Computed values

Crystal; Space group; Case; Theory; Highest spin magnetic moment among all atomic sites [Bohr magnetons]
MgCrF5; #15; spins parallel; LDA; 2.678